{"formula": "zinc blende GaN with Mg on 12.5% of the cation sites and W on 4.17% of the cation sites", "case": "stress-free, one quasi-random Ga40Mg6W2N48 cell", "xc": "r2SCAN", "remark": "not checked against measurements", "lattice parameter a [Å]": 4.541}
{"formula": "Ni3Al", "sg": "Pm-3m", "case": "P migration by the interstitial mechanism, on the way P takes a site of Ni and pushes that atom out", "xc": "RPBE on rescaled r2SCAN geometries", "remark": "not checked against measurements; run without spin, though r2SCAN would give the crystal moments", "activation barrier for 3D migration neglecting zero-point vibrational energy [eV]": 1.62, "activation energy for three-dimensional migration including r2SCAN zero-point energy [eV]": 1.57}